Computed values

With DFT (r2SCAN), we obtain for monoclinic Sc2In3N5 (No. 12) (under uniaxial strain of +3% in the [001] direction) a mean atomic volume of 12 Å³ per atom.

With DFT (r2SCAN), we obtain for Co3CuAl4 (P4/mmm) a mean atomic volume of 12 Å³ per atom.